## TlAgMnSnBr6 [R3]
MS2 results
remark: doubtful: it includes the strain energy of another functional's geometry
ΔEf: -0.72 eV per atom

## In4N2PAs [Aem2]
PET-MAD-S 1.6 (machine-learned potential) results
ΔEf: -0.14 eV per atom

## HfTiP [P-62m]
rMS-RPBEl results
ΔEf: -1.10 eV per atom

## FeHf2Si2 [Immm]
HSE06 results
ΔEf: -0.52 eV per atom

## Bi2Se2S [R3m]
RPA@r²SCAN results
remark: doubtful: it includes the strain energy of another functional's geometry
ΔEf: -0.42 eV per atom

## ordered Cd2Sn0.5Si0.5O4 [P3m1]
r²SCAN results
ΔEf: -1.68 eV per atom

## Pd5Cu3 [P4/mmm]
GAM results
ΔEf: -0.11 eV per atom

## Li3PS4 [I-42m]
optB88-vdW results
remark: doubtful: it includes the strain energy of another functional's geometry
ΔEf: -1.10 eV per atom

## Ni4In [Imma]
LDA results
remark: doubtful: it includes the strain energy of another functional's geometry
ΔEf: 0.03 eV per atom

## Rh5NiAl6 [Cmmm]
HSE06 results
ΔEf: -1.23 eV per atom

## PdAu4 [Immm]
SevenNet-l3i5 (machine-learned potential) results
ΔEf: -0.05 eV per atom

## NiTeBr [C2/m]
TPSS results
remark: doubtful: it includes the strain energy of another functional's geometry
ΔEf: -0.23 eV per atom

## Ba2BiVN4 [P4mm]
PBEsol results
remark: doubtful
ΔEf: -0.53 eV per atom

## LuFeGa5 [P4/mmm]
AM05 results
remark: doubtful: it includes the strain energy of another functional's geometry
ΔEf: -0.44 eV per atom

## Cu3Sb [P6_3/mmc]
PET-OMAD-S (machine-learned potential) results
ΔEf: 0.06 eV per atom
expt.: Cu3Sb (phase not stated): formation enthalpy = -2.5 kcal/mol (298 K)

## CdSn2Se3 [I4/mmm]
PET-OMat-S (machine-learned potential) results
ΔEf: -0.45 eV per atom